Calculated properties

Within r²SCAN, a defect pair of Cl at the C position and Si on the C site in 4H-silicon carbide (space group P63mc) (4H polytype, charge state +2, point group Cs) is found to have a mean separation of the defect's silicon atom from 4 neighbouring silicon atoms of 2.140 Å and a total magnetic moment (spin contribution) of 1 μB.